Calculated properties

| Compound | Case | Method | Mean In–O_phosphoryl distance [angstrom] | Average In–O distance to the hydroxo ligands [angstrom] | Average In–Ow bond distance [angstrom] | Number of H-bonds donated by the solute to the outer waters | nHB accepted from outer-shell waters |
|---|---|---|---|---|---|---|---|
| [In(C₂H₆O₇P₂)(OH)(H₂O)₃] (solvent: water) | octahedral, singlet, ligand bound by 2 phosphoryl O, protonated at alcohol O and phosphoryl O ×2; ligand, in any protonation state: 1-hydroxyethane-1,1-diphosphonate | B3LYP-D4/C-PCM with 12 explicit outer waters | 2.213 | 2.119 | 2.215 | 7 | 6 |